{"formula": "YAu5", "sg": "F-43m, No. 216", "case": "neutral Au-site vacancy (6-fold site), 24-atom cell, Y-rich", "xc": "HSE06", "remark": "doubtful: it includes the strain energy of another functional's geometry", "formation energy [eV]": -0.28}
{"formula": "Ti3Re8Al", "sg": "P3m1, No. 156", "xc": "LAK", "remark": "doubtful: it includes the strain energy of another functional's geometry", "formation energy [eV per atom]": -0.27}
{"formula": "Pd2CoNiSn8", "sg": "I4/mmm, No. 139", "xc": "r2SCAN", "density [g/cm³]": 8.357, "mean distance to the nearest neighbour [Å]": 2.715, "lattice constant a [Å]": 6.285, "lattice constant c [Å]": 12.88, "mean distance from Ni to its 8 nearest neighbours [Å]": 2.709, "mean distance from Co to its 8 nearest neighbours [Å]": 2.699}
{"formula": "CoMnS3", "sg": "P21/m", "case": "(100) surface, 11.3 Å film", "xc": "HSE06", "calculated band gap [eV]": 0.00}
{"formula": "(010) SrN6 surface", "sg": "Fddd, No. 70", "case": "14.4 Å film", "xc": "r2SCAN", "ionization energy [eV]": 5.82}
{"formula": "MnP-type PtGe", "sg": "Pnma", "case": "(110) surface, 4.7 Å film", "xc": "HSE06", "work function [eV]": 4.78}
{"formula": "Li2AuSn2", "sg": "I41/amd", "case": "(001) surface, 19.6 Å film", "xc": "r2SCAN", "remark": "doubtful", "density of states within about 0.2 eV of the Fermi level [states/eV per atom]": 0.352}
{"formula": "(101) La4RhPd surface", "sg": "P4/mcc, No. 124", "case": "4.7 Å film", "xc": "r2SCAN", "work function [eV]": 2.70}
{"formula": "SiO2", "sg": "Cc, No. 9", "case": "Ag substitutional on Si (site 2 of 2), 1 in 12", "xc": "PBEsol", "remark": "doubtful: the cell isn't fully relaxed", "substitution energy [eV]": 12.42}
{"formula": "Mn2VS4", "sg": "C2/m, No. 12", "xc": "PBEsol", "shortest distance between two atoms [Å]": 2.242}
{"formula": "Ba2GaBi5", "sg": "I4mm, No. 107", "case": "neutral N at an interstitial site, 32-atom cell, from the pure elements", "xc": "LDA", "remark": "doubtful: it includes the strain energy of another functional's geometry", "formation energy [eV]": 0.47}
{"formula": "VNbO4", "sg": "I41/a", "case": "(001) surface, 12.6 Å film", "xc": "PBEsol", "calculated band gap [eV]": 0.00}